DFT results

## bare W(110) vs. methylated amorphous SiO2 standing in for SiOCH, σ(Si-CH3) = 2.8 nm⁻², σ(OH) = 1.4 nm⁻², initial uptake of bis(ethylcyclopentadienyl)ruthenium after the inhibitor acetylacetone (enol) (100 Pa; a full layer wherever it stays), precursor at 10 Pa
transition-state theory on rev-vdW-DF2//r2SCAN+rVV10 (no better than guessing on published processes) results
remark: this method missed its lab check on sticking probabilities; first steps on ideal surfaces, not a film's selectivity; one patch of a glass that a learned potential made; the slab may have a lower form; this approach missed its lab check on selectivity; uptake on SiOCH may be too high; uptake on W(110) may be too high
log10 of the uptake rate ratio of W(110) to SiOCH at 250 °C: 1.4
log10 of the uptake rate ratio of W(110) to SiOCH at 350 °C: 0.4